Simulation summary

wurtzite zinc oxide in P6₃mc, F atom occupying an O lattice site complexed with a N atom occupying an O lattice site, charge +1, spin 1/2, about Cs symmetry, nucleus: Zn with 1 N at 1.94 Å and 3 O at 1.98 to 1.99 Å, 1.94 Å from the atom with the most spin
functional: PBEsol on HSE06 geometries
remark: the isotropic part lacks core polarization
isotropic ⁶⁷Zn hyperfine coupling a: -17.9 MHz
axial ⁶⁷Zn hyperfine coupling b (A∥ = a + 2b): -3.01 MHz

monoclinic InGaZnO₄ (IGZO) in P2/m, Ga-on-Zn antisite complexed with a Zn-on-Ga antisite, Ga and Zn ordered in rows, charge +1, spin 1/2, about C1 symmetry, nucleus: Zn with 4 O at 1.95 to 2.04 Å, 2.04 Å from the atom with the most spin
functional: DD-PBE0 on HSE06 geometries
remark: the isotropic part lacks core polarization
isotropic ⁶⁷Zn hyperfine coupling a: -14.3 MHz
axial ⁶⁷Zn hyperfine coupling b (A∥ = a + 2b): -1.06 MHz